| compound | symmetry | system | method | result | expt. |
|---|---|---|---|---|---|
| cubic ZnCuRh4O8 | F-43m | - | MACE-MPA-0 (machine-learned potential) | bulk modulus B 158 GPa | - |
| zinc(II) selenide (ZnSe) | - | (110) surface, 7.9 Å thick film | GGA-PBE | calculated E_g 2.05 eV | ZnSe (F-43m): band gap = 2.7 eV (p-type) |
| NbSnS4 | P2/m | neutral S vacancy (next to 2 Nb and 1 Sn), 24-atom cell | PBE+D3(BJ) | mean outward displacement of first-shell atoms from the defect site 0.383 Å; maximum displacement of a host atom from its unrelaxed position 0.493 Å | - |
| orthorhombic Ti2Co3GeSi3 | Amm2 | - | LDA | mean density of states in a window of roughly ±0.4 eV centred on E_F 0.779 states/eV per atom | - |